| Formula | Symmetry | System | Functional | Remark | Result | experiment |
|---|---|---|---|---|---|---|
| WTaCSi | R3m | - | r2SCAN | - | DOS near E$_{F}$ (about ±0.2 eV) 0.695 states/eV per atom; mean Fermi speed 4.355 10⁵ m/s | - |
| rock-salt TiN | Fm-3m | - | LDA | - | DOS near E$_{F}$ (about ±0.2 eV) 0.392 states/eV per atom; mean Fermi speed 7.416 10⁵ m/s; G$_{VRH}$ 215.6 GPa; Young's modulus (Voigt–Reuss–Hill average) 528.6 GPa; C$_{11}$ 697.6 GPa; C$_{12}$ 133.2 GPa | shear modulus = 176.2 GPa, Young's modulus = 450 GPa (298 K), C11 = 625 GPa (cubic), C12 = 165 GPa (cubic) |
| TlCN$_{2}$ | P6$_{3}$/mmc | - | optB88-vdW | doubtful | DOS near E$_{F}$ (about ±0.2 eV) 0.233 states/eV per atom | - |
| SrNi$_{2}$As$_{2}$ | P4/nmm | - | MS2 | doubtful | DOS near E$_{F}$ (about ±0.2 eV) 0.592 states/eV per atom | - |
| AgCuAl | Imm2 | - | r2SCAN | - | DOS near E$_{F}$ (about ±0.2 eV) 0.215 states/eV per atom; mean Fermi speed 11.58 10⁵ m/s | - |
| AuCuO$_{4}$ | Amm2 | external pressure of 2 GPa | optB88-vdW | - | DOS near E$_{F}$ (about ±0.2 eV) 0.621 states/eV per atom | - |
| RhPtAl$_{2}$ | P4/mmm | biaxially strained by -2.25% in the (001) plane, cell otherwise fixed | PBE | - | DOS near E$_{F}$ (about ±0.2 eV) 0.433 states/eV per atom; mean Fermi speed 5.432 10⁵ m/s | - |
| Mn$_{3}$GaN (manganese gallium nitride) | Pm$\bar{3}$m | - | PBE | - | DOS near E$_{F}$ (about ±0.2 eV) 0.725 states/eV per atom; spin polarization ratio near the Fermi energy -29.76 %; largest local magnetic moment (spin contribution) 1.035 μ_B | ordered moment = 2.34 μB (cubic, for Mn, 4.2 K) |
| RuCo$_{2}$TiSi$_{4}$ | R$\bar{3}$m | at the lattice parameters of RuCo$_{2}$NiSi$_{4}$ | PBE | - | DOS near E$_{F}$ (about ±0.2 eV) 0.659 states/eV per atom | - |
| hcp Ir | P63/mmc | - | PBEsol | - | DOS near E$_{F}$ (about ±0.2 eV) 1.156 states/eV per atom | - |
| FeB-type titanium monosilicide | Pnma | under uniaxial strain of +1% in the [001] direction | r2SCAN | - | DOS near E$_{F}$ (about ±0.2 eV) 0.284 states/eV per atom; energy difference ΔE with respect to the unstrained lattice 1.353 meV/atom; uniaxial stress (+ tensile, − compressive) 2.839 GPa | - |
| MnO (manganese monoxide) | P4$_{2}$/mmc | - | PBE+U | not the ground state | DOS near E$_{F}$ (about ±0.2 eV) 0.414 states/eV per atom; mean Fermi speed 3.589 10⁵ m/s; spin polarization ratio near the Fermi energy 22.19 %; largest local magnetic moment (spin contribution) 4.093 μ_B | MnO (rock-salt, Fm-3m): ordered moment = 4.7 μB (for Mn) |